Calculated properties

DFT (LDA) gives Sc4FeCo in P4/mmm (remark: doubtful: it includes the strain energy of another functional's geometry) a formation energy from the elements of -0.21 eV per atom.
OFR2 predicts that Pb4HgSe5 in I4/mmm (remark: doubtful: it includes the strain energy of another functional's geometry) has a formation energy from the elements of -0.51 eV per atom.
optPBE-vdW predicts that V2MgO4 in Cmcm, orthorhombic (remark: not the ground state; doubtful: it includes the strain energy of another functional's geometry) has a formation energy from the elements of -2.56 eV per atom.
DFT-r2SCAN gives Sc2PSbO8 in Cmmm, orthorhombic a formation energy from the elements of -2.63 eV per atom.